Compound; Symmetry; System; Theory; Remark; Result
Na2SrSe2; P-3m1, No. 164; (11-20) in-plane biaxial strain of -2%; mTASK; -; calculated energy gap 5.4 eV
HfFeSb; P63mc, No. 186; -; HSE06; doubtful: it includes the strain energy of another functional's geometry; heat of formation -0.3 eV/atom